## pristine (111) facet of Ni, ordered monolayer of the phosphonic acid C11H26NO3P (R-PO(OH)2 → RPO3H* + ½ H2, R = 11-aminoundecyl), 3.21 molecules/nm², 1 per cell
BEEF-vdW on rev-vdW-DF2 geometries results
remark: not checked against measurements
ΔE_rxn per molecule (vs uncoated surface + gas, negative if favourable): -1.74 eV
Φ_bare: 5.28 eV

## pristine (0001) facet of Co, ordered monolayer of the thiol C6H5F9S (R-SH → RS* + ½ H2, R = 1H,1H,2H,2H-perfluorohexyl), 2.72 molecules/nm², 1 per cell
rev-vdW-DF2 results
remark: not checked against measurements
ΔE_rxn per molecule (vs uncoated surface + gas, negative if favourable): -2.07 eV
areal reaction energy ΔE/A (uncoated surface and gas as reference, ΔE < 0 favorable): -5.6 eV/nm²
Φ_bare: 5.23 eV

## pristine (111) facet of Rh, ordered monolayer of the thiol C11H25NS (R-SH → RS* + ½ H2, R = 11-aminoundecyl), 5.36 molecules/nm², 1 per cell
optB88-vdW on rev-vdW-DF2 geometries results
remark: not checked against measurements
ΔE_rxn per molecule (vs uncoated surface + gas, negative if favourable): -3.10 eV

## bare tetragonal SrTiO3(001), TiO2-ended, ordered monolayer of the phosphonic acid C8H19O3P (R-PO(OH)2 → RPO3H* + H*, R = octyl, H* on a surface anion), 2.2 molecules/nm², 2 per cell
BEEF-vdW on rev-vdW-DF2 geometries results
remark: not checked against measurements
ΔE_rxn per molecule (vs uncoated surface + gas, negative if favourable): -3.12 eV

## pristine (10-10) facet of Ru, ordered monolayer of the thiol C12H26S (R-SH → RS* + ½ H2, R = dodecyl), 4.36 molecules/nm², 1 per cell
BEEF-vdW on rev-vdW-DF2 geometries results
remark: not checked against measurements
ΔE_rxn per molecule (vs uncoated surface + gas, negative if favourable): -2.78 eV
Φ_bare: 4.96 eV

## bare ZnO(10-10) in the wurtzite structure, ordered monolayer of the thiol C6HF5S (R-SH → RS* + H*, R = pentafluorophenyl, H* on a surface anion), 2.39 molecules/nm², 2 per cell
optB88-vdW on rev-vdW-DF2 geometries results
remark: not checked against measurements
ΔE_rxn per molecule (vs uncoated surface + gas, negative if favourable): -2.47 eV

## pristine (110) facet of Ta, ordered monolayer of the carboxylic acid C7H5F9O2 (R-COOH → RCOO* + ½ H2, R = 1H,1H,2H,2H-perfluorohexyl), 3.26 molecules/nm², 1 per cell
r²SCAN+rVV10 on rev-vdW-DF2 geometries results
remark: not checked against measurements; a carboxylate has bent over, and binds through its carbon too
ΔE_rxn per molecule (vs uncoated surface + gas, negative if favourable): -4.58 eV

## bare hexagonal La2O3(0001), ordered monolayer of the thiol C18H38S (R-SH → RS* + H*, R = octadecyl, H* on a surface anion), 2.99 molecules per nm², 2 per cell
r²SCAN+rVV10 on rev-vdW-DF2 geometries results
remark: not checked against measurements; includes a rearrangement of the surface
ΔE_rxn per molecule (vs uncoated surface + gas, negative if favourable): -2.76 eV

## pristine (100) facet of Cu, ordered monolayer of the thiol C6HF5S (R-SH → RS* + ½ H2, R = pentafluorophenyl), 2.63 molecules/nm², 1 per cell
optB88-vdW on rev-vdW-DF2 geometries results
remark: not checked against measurements; without the metal adatoms that real thiolates bind
ΔE_rxn per molecule (vs uncoated surface + gas, negative if favourable): -1.68 eV

## bare AlN(10-10), ordered monolayer of the thiol C10H5F17S (R-SH → RS* + H*, R = 1H,1H,2H,2H-perfluorodecyl, H* on a surface anion), 3.24 molecules per nm², 1 per cell
r²SCAN+rVV10 on rev-vdW-DF2 geometries results
remark: not checked against measurements
ΔE_rxn per molecule (vs uncoated surface + gas, negative if favourable): -4.08 eV

## bare (100) surface of TiC, ordered monolayer of the thiol C8H18S (R-SH → RS* + ½ H2, R = octyl), 5.36 molecules/nm², 1 per cell
r²SCAN+rVV10 on rev-vdW-DF2 geometries results
remark: not checked against measurements
ΔE_rxn per molecule (vs uncoated surface + gas, negative if favourable): -1.26 eV
Φ_bare: 4.54 eV

## bare GaN(10-10), ordered monolayer of the thiol C12H23F3S (R-SH → RS* + H*, R = 12,12,12-trifluorododecyl, H* on a surface anion), 3.04 molecules per nm², 1 per cell
rev-vdW-DF2 results
remark: not checked against measurements
ΔE_rxn per molecule (vs uncoated surface + gas, negative if favourable): -3.69 eV
areal reaction energy ΔE/A (uncoated surface and gas as reference, ΔE < 0 favorable): -11.2 eV/nm²

## bare (110) surface of RuAl, ordered monolayer of the thiol C7H8S (R-SH → RS* + ½ H2, R = benzyl), 3.99 molecules/nm², 2 per cell
optB88-vdW on rev-vdW-DF2 geometries results
remark: not checked against measurements; r2SCAN+rVV10's magnetism here may be an artefact
ΔE_rxn per molecule (vs uncoated surface + gas, negative if favourable): -2.62 eV

## bare Ir(111), ordered monolayer of the alcohol C10H5F17O (R-OH → RO* + ½ H2, R = 1H,1H,2H,2H-perfluorodecyl), 2.24 molecules per nm², 1 per cell
rev-vdW-DF2 results
remark: not checked against measurements; a thicker slab probably binds a little more strongly
ΔE_rxn per molecule (vs uncoated surface + gas, negative if favourable): -0.56 eV
areal reaction energy ΔE/A (uncoated surface and gas as reference, ΔE < 0 favorable): -1.3 eV/nm²

## bare α-Al2O3(1-102), ordered monolayer of the phosphonic acid C10H6F17O3P (R-PO(OH)2 → RPO3H* + H*, R = 1H,1H,2H,2H-perfluorodecyl, H* on a surface anion), 2.05 molecules per nm², 1 per cell
BEEF-vdW on rev-vdW-DF2 geometries results
remark: not checked against measurements
ΔE_rxn per molecule (vs uncoated surface + gas, negative if favourable): -4.31 eV

## pristine (111) facet of Ag, ordered monolayer of the phosphonic acid C6H2F5O3P (R-PO(OH)2 → RPO3H* + ½ H2, R = pentafluorophenyl), 3.97 molecules/nm², 2 per cell
rev-vdW-DF2 results
remark: not checked against measurements
ΔE_rxn per molecule (vs uncoated surface + gas, negative if favourable): -1.48 eV
areal reaction energy ΔE/A (uncoated surface and gas as reference, ΔE < 0 favorable): -5.9 eV/nm²
Φ_bare: 4.80 eV